Simulation summary

| Crystal | Symmetry | Case | Functional | Remark | Result |
|---|---|---|---|---|---|
| hydroxylated α-Al2O3(0001), with 15.3 bridging OH per nm² | - | band of the Al-O stretch of OH bonded to two Al (mixed with the bend of OH bonded to two Al; motion of the slab's own bonds; the higher in wavenumber of 2 such; one mode per cell) at the reacting site after the step O-H* + MoOCl4 → O-MoOCl3* + HCl, 1.4 nm² cell | rev-vdW-DF2 | not checked against measurements; the product may have lower forms; less sure, as it couples to atoms that were held | infrared intensity per cell for polarization perpendicular to the surface 1.4 km/mol |
| AlN | #186 | Te substituting for N at the I2 intrinsic stacking fault on (0001), charge +1 | HSE06 on r2SCAN geometries | not checked against measurements | dopant segregation energy at the site closest to the fault plane, taken from the side of the polar fault with the lower dopant energy, negative values meaning segregation is favored -0.171 eV |
| bare W(110) | - | HfI4 adsorbed, 1.13 nm² cell, gas at 10 Pa | transition-state theory on r2SCAN+rVV10 | - | log10 θ$_{eq}$ of the intact molecule at 250 °C, neglecting reactions 0.0 |
| the gas-phase dissociation MoCl2(NCMe)2⁺ → MoCl2(NCMe)⁺ (rearranged) + MeCN | - | NCMe: acetonitrile | ωB97M-V//ωB97X-D3(BJ) | not checked against measurements | D(0 K) 1.97 eV |
| low-density a-InGaZnO$_{4}$ (ρ = 5.24 g/cm³) | - | Zn atom (bonded to 4 O at 1.90 to 2.07 Å), defect-free, quenched sample 4 | r2SCAN meta-GGA | such values missed their lab check; a learned potential made the glass | C_Q (e²qQ/h) of ⁶⁷Zn 16.1 MHz; η (EFG) 0.33 |
| dissociative ionization of gaseous W(CO)$_{5}$(NH$_{3}$) to W(CO)$_{4}$(NH$_{3}$)⁺ + CO + 2e⁻ by electron impact | - | - | ωB97M-V//ωB97X-D3(BJ) | not checked against measurements; far from the other functionals | 0 K thermochemical threshold energy 8.76 eV |
| non-crystalline SiO$_{2}$ with 4.1 surface OH groups per square nanometer | - | bis(ethylcyclopentadienyl)ruthenium adsorbed on a full inhibitor layer of bis(dimethylamino)dimethylsilane (bound by SiMe2(NMe2)2 + H* → SiC4H12N* + C2H7N; 2.1 per nm²), less one molecule per cell,, 1.45 nm² cell | transition-state theory on ωB97M-V//r2SCAN+rVV10 | not checked against measurements; one patch of a glass that a learned potential made; the reference layer relaxed to a lower form; the slab has a lower form; with estimated vibrations | activation energy for molecular desorption from the Arrhenius equation at 250 °C 1.00 eV; decadic logarithm of the molecular desorption rate constant in s⁻¹ at 150 °C 6.3; decadic logarithm of the molecular desorption rate constant in s⁻¹ at 250 °C 8.6; decadic logarithm of the molecular desorption rate constant in s⁻¹ at 350 °C 10.1 |
| vacant O site near the junction of Al$_{2}$O$_{3}$ with the (001) surface of Si | - | 0.2 Å into the amorphous Al2O3 from interface 1, the upper (001) face of Si against Al2O3, total charge 0, reaction: among the atoms of the O vacancy + H2, a step that breaks Si-Si, Al-O, O-Al, O-Al and H-H and forms Si-H, Si-H, Si-H and Al-H | r2SCAN+rVV10 | one path at one site in one model; not checked against measurements | ΔE$_{rxn}$ 0.55 eV |
| gaseous CoCl(CO)2 | - | name: dicarbonylchlorocobalt | ωB97M-V//ωB97X-D3(BJ) | not checked against measurements; unsure, as CCSD(T) disagrees; spin-contaminated | adiabatic electron affinity (AEA) 1.54 eV |
| reaction 4/3 RuOF4(g) + 2/3 Si2H6(g) → Ru(s) + 1/3 RuO4(g) + 4/3 SiF4(g) + 2 H2(g) | - | - | RPBE//rev-vdW-DF2 | this method missed its lab check, putting depositions too far uphill | ZPE-uncorrected reaction energy (electronic energies only) -10.38 eV; ΔG at 200 °C with each gas at 1 bar -11.11 eV; ΔG at 300 °C with each gas at 1 bar -11.25 eV; ΔG at 400 °C with each gas at 1 bar -11.39 eV |
| C | Fd-3m | S on C's site | HSE06 hybrid DFT | - | emission FWHM at 300 K for electron capture in charge state +2 0.47 eV |
| cyclo[CH(CH$_{2}$CH$_{3}$)CH$_{2}$CH$_{2}$CH$_{2}$CH$_{2}$CH$_{2}$]* → cyclo[C(CH$_{2}$CH$_{3}$)CH$_{2}$CH$_{2}$CH$_{2}$CH$_{2}$CH$_{2}$]* + H* on Mo(110) | - | - | optB88-vdW//rev-vdW-DF2 | the same calculation in rev-vdW-DF2 missed its lab check | barrier height from the adsorbed reactant to the transition state 1.09 eV; E$_{a}$,app (from the gas-phase reactant) 0.16 eV |
| HfO$_{2}$ | #29 | Br substitutional on O (Br$_\text{O}$), on the 4a site with 3 Hf + 1 O neighbours at a mean 2.21 Å, with the pure elements as reservoirs | HSE06 hybrid DFT | not checked against measurements | defect formation energy at mid-gap 6.11 eV; lowest-formation-energy charge state at midgap 1 e; formation energy in the +1 charge state with the Fermi level at the valence band maximum 3.07 eV |
| pair of neutral Cl and Ga atoms in vacuum | - | lowest electronic state found, the interaction energy over the bare nuclei's repulsion | scalar-relativistic r2SCAN | not checked against measurements | V(r)/[Z₁Z₂e²/(4πε₀r)] at a separation of 1.1 Å 0.00726; V(r)/[Z₁Z₂e²/(4πε₀r)] at a separation of 1.2 Å 0.00498; V(r)/[Z₁Z₂e²/(4πε₀r)] at a separation of 1.3 Å 0.00322; V(r)/[Z₁Z₂e²/(4πε₀r)] at a separation of 1.4 Å 0.00189; V(r)/[Z₁Z₂e²/(4πε₀r)] at a separation of 1.5 Å 0.000896; V(r)/[Z₁Z₂e²/(4πε₀r)] at a separation of 1.6 Å 0.000166 |
| Y+Nb co-substituted HfO$_{2}$ with the tetragonal P42/nmc structure (cation-site fractions: 6.25% Y, 6.25% Nb) | - | clamped to the polar phase's (001) plane at 0% biaxial strain, in its own lowest orientation, one quasi-random Hf28Y2Nb2O64 cell | DFT (PBEsol) | the same calculation in r2SCAN+rVV10 missed its lab check; the tetragonal cell is distorted, and is tetragonal only on average | ⟨ε^S⟩, static relative permittivity 51.3; strain-clamped static relative permittivity normal to the film, fourfold axis perpendicular to the film normal 61.3; lowest principal low-frequency permittivity at constant strain, electronic plus ionic 19.6; middle principal static relative permittivity at fixed strain 54.8; ε$_{max}$^S (static, largest principal value) 79.4 |
| native copper oxide modeled as Cu$_{2}$O(100) with 5.6 bridging OH nm⁻² | - | inhibitor layer of acetic acid (bound by AcOH + OH* → C2H3O2* + H2O), 1.43 nm² cell, 0.7 molecules per nm² | r2SCAN+rVV10 | - | fractional surface coverage by the molecules' van der Waals spheres 0.13; largest gap diameter 11.3 Å; mean top-atom height of the adsorbed molecules above the surface 3.0 Å |